First-principles data

Si(OH)3-Ge(GeH3)3 in water, before any attack on the bond shown by the dash / ωB97M-V/SMD//B3LYP-D4 / Wiberg bond order (WBO) of the silicon–germanium bond to the leaving group: 0.87 / central Si atomic charge (IAO): 1.62 e / IAO partial charge of the leaving germanium atom: -0.26 e / E_HOMO: -9.220 eV / ε_LUMO (orbital may be diffuse): 0.822 eV
the first transition state in the aqueous cleavage of the Si-Ge bond of Si(GeH3)2(OH)-GeH3 (a cluster model of SiGe) by HF with H3O⁺, 3 further explicit waters, etchant at 1 mol/L, its parts already together, associative path; at this point: Si-F forms and H transfer / ωB97M-V/SMD//B3LYP-D4 / Wiberg bond order (WBO) of the silicon–germanium bond to the leaving group: 0.97 / central Si atomic charge (IAO): 0.54 e / IAO partial charge of the leaving germanium atom: 0.27 e / Wiberg bond index of the forming Si–F bond: 0.16